Simulation summary

When cubic AuZnGa [F4̄3m] is calculated with G0W0 from r2SCAN, the lifetime of electrons at 2 eV by G0W0 is 9.4 fs, the inelastic mean free path of electrons at 2 eV by G0W0 is 10.4 nm, the inelastic mean free path of electrons at 5 eV by G0W0 is 3.18 nm, the lifetime of holes at 2 eV by G0W0 is 7.1 fs and the inelastic mean free path of holes at 2 eV by G0W0 is 8.3 nm.

When cubic LiNi₂Si [Fm3̄m] is calculated with G0W0 from r2SCAN, the lifetime of electrons at 2 eV by G0W0 is 5.2 fs, the inelastic mean free path of electrons at 2 eV by G0W0 is 5.1 nm, the inelastic mean free path of electrons at 5 eV by G0W0 is 1.9 nm, the lifetime of holes at 2 eV by G0W0 is 4.0 fs and the inelastic mean free path of holes at 2 eV by G0W0 is 0.7 nm.

When cubic Ta₃Mo [Fm3̄m] is calculated with G0W0 from r2SCAN, the lifetime of electrons at 2 eV by G0W0 is 9.5 fs, the inelastic mean free path of electrons at 2 eV by G0W0 is 5.5 nm, the inelastic mean free path of electrons at 5 eV by G0W0 is 0.8 nm, the lifetime of holes at 2 eV by G0W0 is 3.4 fs and the inelastic mean free path of holes at 2 eV by G0W0 is 1.1 nm.

When Sc3Ge [Pm-3m] is calculated with G0W0 from r2SCAN, the lifetime of electrons at 2 eV by G0W0 is 3.2 fs, the inelastic mean free path of electrons at 2 eV by G0W0 is 0.9 nm, the inelastic mean free path of electrons at 5 eV by G0W0 is 0.189 nm, the lifetime of holes at 2 eV by G0W0 is 4.4 fs and the inelastic mean free path of holes at 2 eV by G0W0 is 1.2 nm.

We ran G0W0 from r2SCAN on tetragonal NiRhSn₄ [I422] and found that its lifetime of electrons at 2 eV by G0W0 is 10.1 fs, its inelastic mean free path of electrons at 2 eV by G0W0 is 8.7 nm, its inelastic mean free path of electrons at 5 eV by G0W0 is 2.2 nm, its lifetime of holes at 2 eV by G0W0 is 6.6 fs and its inelastic mean free path of holes at 2 eV by G0W0 is 1.1 nm.

We ran G0W0 from r2SCAN on WC-type MoN [P-6m2] and found that its lifetime of electrons at 2 eV by G0W0 is 4.3 fs, its inelastic mean free path of electrons at 2 eV by G0W0 is 1.5 nm, its inelastic mean free path of electrons at 5 eV by G0W0 is 0.5 nm, its lifetime of holes at 2 eV by G0W0 is 10.6 fs and its inelastic mean free path of holes at 2 eV by G0W0 is 3.9 nm.

When cubic ScMo [Pm3̄m] is calculated with G0W0 from r2SCAN, the lifetime of electrons at 2 eV by G0W0 is 5.1 fs, the inelastic mean free path of electrons at 2 eV by G0W0 is 2.2 nm, the inelastic mean free path of electrons at 5 eV by G0W0 is 0.5 nm, the lifetime of holes at 2 eV by G0W0 is 2.1 fs and the inelastic mean free path of holes at 2 eV by G0W0 is 0.6 nm.

When tetragonal Sr₄In₂N [I4₁/amd] is calculated with G0W0 from r2SCAN, the lifetime of electrons at 2 eV by G0W0 is 6.4 fs, the inelastic mean free path of electrons at 2 eV by G0W0 is 1.8 nm, the inelastic mean free path of electrons at 5 eV by G0W0 is 0.4 nm, the lifetime of holes at 2 eV by G0W0 is 3.7 fs and the inelastic mean free path of holes at 2 eV by G0W0 is 1.0 nm.

We ran G0W0 from r2SCAN on orthorhombic La₅Sb₄Te [Immm] and found that its lifetime of electrons at 2 eV by G0W0 is 9.5 fs, its inelastic mean free path of electrons at 2 eV by G0W0 is 0.4 nm, its inelastic mean free path of electrons at 5 eV by G0W0 is 0.6 nm, its lifetime of holes at 2 eV by G0W0 is 10.0 fs and its inelastic mean free path of holes at 2 eV by G0W0 is 2.2 nm.

We ran G0W0 from r2SCAN on WC-type molybdenum monocarbide and found that its lifetime of electrons at 2 eV by G0W0 is 12.6 fs, its inelastic mean free path of electrons at 2 eV by G0W0 is 8.4 nm, its inelastic mean free path of electrons at 5 eV by G0W0 is 1.6 nm, its lifetime of holes at 2 eV by G0W0 is 11.4 fs and its inelastic mean free path of holes at 2 eV by G0W0 is 4.4 nm.

When RaTaSe3 [P63/mmc] is calculated with G0W0 from r2SCAN, the lifetime of electrons at 2 eV by G0W0 is 4.2 fs, the inelastic mean free path of electrons at 2 eV by G0W0 is 1.5 nm, the inelastic mean free path of electrons at 5 eV by G0W0 is 1.3 nm, the lifetime of holes at 2 eV by G0W0 is 5.3 fs and the inelastic mean free path of holes at 2 eV by G0W0 is 1.9 nm.

We ran G0W0 from r2SCAN on ZrSi2 [Fddd] and found that its lifetime of electrons at 2 eV by G0W0 is 13.4 fs, its inelastic mean free path of electrons at 2 eV by G0W0 is 8.3 nm, its inelastic mean free path of electrons at 5 eV by G0W0 is 1.4 nm, its lifetime of holes at 2 eV by G0W0 is 8.3 fs and its inelastic mean free path of holes at 2 eV by G0W0 is 3.36 nm.

We ran G0W0 from r2SCAN on Cs2Pd2Sn [R-3m] and found that its lifetime of electrons at 2 eV by G0W0 is 2.4 fs, its inelastic mean free path of electrons at 2 eV by G0W0 is 0.8 nm, its inelastic mean free path of electrons at 5 eV by G0W0 is 0.44 nm, its lifetime of holes at 2 eV by G0W0 is 6.7 fs and its inelastic mean free path of holes at 2 eV by G0W0 is 0.7 nm.

We ran G0W0 from r2SCAN on orthorhombic Ba₃CdGa [Cmcm] and found that its lifetime of electrons at 2 eV by G0W0 is 3.5 fs, its inelastic mean free path of electrons at 2 eV by G0W0 is 0.8 nm, its inelastic mean free path of electrons at 5 eV by G0W0 is 0.3 nm, its lifetime of holes at 2 eV by G0W0 is 1.3 fs and its inelastic mean free path of holes at 2 eV by G0W0 is 0.5 nm.

We ran G0W0 from r2SCAN on antiperovskite Y₃InC and found that its lifetime of electrons at 2 eV by G0W0 is 8.4 fs, its inelastic mean free path of electrons at 2 eV by G0W0 is 1.9 nm, its inelastic mean free path of electrons at 5 eV by G0W0 is 0.6 nm, its lifetime of holes at 2 eV by G0W0 is 4.4 fs and its inelastic mean free path of holes at 2 eV by G0W0 is 2.5 nm.

We ran G0W0 from r2SCAN on hexagonal NaHf₃N₄ [P6₃/mmc] and found that its lifetime of electrons at 2 eV by G0W0 is 3.9 fs, its inelastic mean free path of electrons at 2 eV by G0W0 is 1.9 nm and its inelastic mean free path of electrons at 5 eV by G0W0 is 0.6 nm.

We ran G0W0 from r2SCAN on cubic copper cobalt sulfide [Fd3̄m] and found that its lifetime of electrons at 2 eV by G0W0 is 4.1 fs, its inelastic mean free path of electrons at 2 eV by G0W0 is 1.1 nm, its inelastic mean free path of electrons at 5 eV by G0W0 is 2.73 nm, its lifetime of holes at 2 eV by G0W0 is 2.5 fs and its inelastic mean free path of holes at 2 eV by G0W0 is 0.4 nm.

When Y5BeS4 [I4/m] is calculated with G0W0 from r2SCAN, the lifetime of electrons at 2 eV by G0W0 is 5.7 fs, the inelastic mean free path of electrons at 2 eV by G0W0 is 3.2 nm and the inelastic mean free path of electrons at 5 eV by G0W0 is 0.6 nm.

When CaCuP [P63/mmc] is calculated with G0W0 from r2SCAN, the lifetime of electrons at 2 eV by G0W0 is 11.7 fs, the inelastic mean free path of electrons at 2 eV by G0W0 is 5.3 nm, the inelastic mean free path of electrons at 5 eV by G0W0 is 1.2 nm, the lifetime of holes at 2 eV by G0W0 is 13.4 fs and the inelastic mean free path of holes at 2 eV by G0W0 is 5.0 nm.

We ran G0W0 from r2SCAN on hexagonal Sc₂MgN [P6₃/mmc] and found that its lifetime of electrons at 2 eV by G0W0 is 3.3 fs, its inelastic mean free path of electrons at 2 eV by G0W0 is 0.8 nm, its inelastic mean free path of electrons at 5 eV by G0W0 is 0.2 nm, its lifetime of holes at 2 eV by G0W0 is 2.4 fs and its inelastic mean free path of holes at 2 eV by G0W0 is 1.51 nm.

We ran G0W0 from r2SCAN on trigonal In₃Te₂ [P3̄m1] (start: r²SCAN) and found that its lifetime of electrons at 2 eV by G0W0 is 7.5 fs, its inelastic mean free path of electrons at 2 eV by G0W0 is 3.8 nm, its lifetime of holes at 2 eV by G0W0 is 4.6 fs, its inelastic mean free path of holes at 2 eV by G0W0 is 2.5 nm and its inelastic mean free path of electrons at 5 eV by G0W0 is 1.3 nm.

We ran G0W0 from r2SCAN on Cu2Ga3 [P-3m1] and found that its lifetime of electrons at 2 eV by G0W0 is 11.4 fs, its inelastic mean free path of electrons at 2 eV by G0W0 is 14.9 nm, its inelastic mean free path of electrons at 5 eV by G0W0 is 3.82 nm, its lifetime of holes at 2 eV by G0W0 is 14.8 fs and its inelastic mean free path of holes at 2 eV by G0W0 is 13.1 nm.

We ran G0W0 from r2SCAN on orthorhombic V₄AlSn [Cmmm] and found that its lifetime of electrons at 2 eV by G0W0 is 5.9 fs, its inelastic mean free path of electrons at 2 eV by G0W0 is 1.38 nm, its inelastic mean free path of electrons at 5 eV by G0W0 is 0.7 nm, its lifetime of holes at 2 eV by G0W0 is 3.1 fs and its inelastic mean free path of holes at 2 eV by G0W0 is 0.8 nm.

When hexagonal SrHf₃N₄ [P6₃/mmc] is calculated with G0W0 from r2SCAN, the lifetime of electrons at 2 eV by G0W0 is 6.0 fs, the inelastic mean free path of electrons at 2 eV by G0W0 is 3.8 nm, the inelastic mean free path of electrons at 5 eV by G0W0 is 0.7 nm, the lifetime of holes at 2 eV by G0W0 is 4.9 fs and the inelastic mean free path of holes at 2 eV by G0W0 is 2.3 nm.